First-principles data

- TaW7 [#12], under uniaxial strain of +1.6% in the [100] direction, other dimensions fixed: HSE06 density of states within about 0.2 eV of the Fermi level 0.274 states/eV per atom, energy relative to the unstrained cell 5.927 meV/atom, uniaxial stress, positive in tension 6.932 GPa